Calculated properties

Al2O3 (R-3c), corundum-type structure, in tension along [10-11], other stresses relaxed
functional: HSE06 on r2SCAN geometries
remark: on a coarse k-mesh that may miss the band edges
band-gap energy at the highest point of the r2SCAN stress–strain curve: 6.61 eV

diamond cubic Si (Fd-3m), C on Si's site next to S on Si's site, charge 0, C3v symmetry, atom: the defect's S, with 3 Si as neighbours
functional: r2SCAN meta-GGA
single-atom spring constant k_max along the stiffest direction with all other atoms clamped: 9.70 eV/Å²
middle eigenvalue of the on-site force-constant matrix with all other atoms held fixed: 9.61 eV/Å²
on-site force constant along the softest direction (all other atoms fixed): 4.94 eV/Å²

non-crystalline TiO₂ with 4.1 surface OH groups per square nanometer, reaction [C6H6N]* + Ti(NMe2)4 → NMe2* + [C6H6N]Ti(NMe2)3 (Ti(NMe2)4 = tetrakis(dimethylamido)titanium) at a full inhibitor layer of aniline (bound by aniline + OH* → C6H6N* + H2O; 2.7 per nm²), less one molecule per cell,, at a gas pressure of 10 Pa, in a 1.46 nm² simulation cell
functional: transition-state theory on optB88-vdW//r2SCAN+rVV10
remark: not checked against measurements; no saddle was found; one patch of a glass that a learned potential made; the products lie above the transition state; with estimated vibrations
log10 of the reactive sticking probability at 250 °C: -1.4

clean amorphous InGaZnO₄ surface, C atom (bonded to 2 H, O and C; C-O 1.41 Å, C-C 1.51 Å; one of 3 alike) of intact adsorbed Si(OEt)4, surface coverage 0.86 nm⁻²
functional: PBEsol ΔSCF on r2SCAN+rVV10 geometries
remark: not checked against measurements; one small patch, and a learned potential made the glass; at best metastable, as a reacted form is lower
core-level C 1s binding-energy shift (relative to C bonded to 2 H, O and C in gaseous Si(OEt)4): -0.13 eV